Computed values

At the LDA level, Cl substituting for S (site 1 of 3) in WMo3S3Se5 (space group Pm) (1 in 6) (remark: doubtful: it includes the strain energy of another functional's geometry) shows an energy of substitution of 1.08 eV.

At the PBEsol level, Ba3Ga4Si2(110) (space group C2/m, monoclinic) (16.2 Å film) shows a work function Φ of 3.19 eV.

At the PBEsol+DMFT level, Y6NiSiGe (space group P-6) shows a maximum PM-phase persistent d-shell moment of 0.067 μB, an instantaneous d-shell moment (maximum over sites) of 1.046 μB and a ratio of the quasiparticle effective mass to the band mass of 1.029.

At the PBEsol level, an Ir_Fe center in L10 NiFe (space group P4/mmm, tetragonal) (1 in 16) shows an energy of substitution of 0.09 eV.

At the TASK level, In3Al2Sb5 (space group Cm, monoclinic) shows a calculated widest band gap in the vicinity of the Fermi level of 1.237 eV and a calculated energy separation between the highest filled and lowest empty states of 1.237 eV.

At the HSE06+D3(BJ) level, a Se_Pt^{0} center (next to 6 Se) in SnPt2SSe5 (space group P3m1, trigonal) (36-atom cell) shows a calculated widest band gap in the vicinity of the Fermi level of 0.511 eV and a calculated energy separation between the highest filled and lowest empty states of 0.511 eV.

At the r²SCAN level, a Cd_i^{0} center in Cd5ZnS3Se3 (space group Pm, monoclinic) (24-atom cell) shows a maximum host-atom displacement Δr_max of 0.282 Å.

At the HSE06 level, Te substituting for P (next to 4 In) in In2Ga5P3Sb4 (space group Cm) (1 in 9) (remark: doubtful) shows an energy of substitution of 0.74 eV.